DFT results

According to r2SCAN, Mg1 Ni1 Pt2 in I4/mmm, #139 has a hyperbolic bandwidth of 0.00 eV and an avg. Im ε_inter for λ from 800 to 2500 nm of 33.

At the r2SCAN level, Al1 Rh8 in I4/mmm, #139 shows a hyperbolic bandwidth of 0.00 eV and an avg. Im ε_inter for λ from 800 to 2500 nm of 93.